Cu2Te in Pmmn, no. 59 by DFT-r2SCAN → calculated density 7.41 g/cc, energy relative to the most stable decomposition products 89 meV atom⁻¹, cohesion energy 3.34 eV atom⁻¹, DOS at the Fermi level 0.00 per eV per atom [measured: Cu2Te (phase not stated): density 7.27 g/cm³, cohesive energy 3.18 eV per atom (heats of formation)]
Ba2Cu3O5 in Cmmm by r2SCAN+U → enthalpy of formation -1.66 eV atom⁻¹